low cristobalite (SiO2), (001) surface plane, film thickness 8.8 Å by PBE+D3 -> conduction band minimum below the vacuum level 4.4 eV; vs lab value: SiO2 (amorphous): electron affinity 0.9 eV (300 K, approximate)
Pb3I5Cl, 2D form by HSEsol (remark: doubtful) -> conduction band minimum below the vacuum level 3.7 eV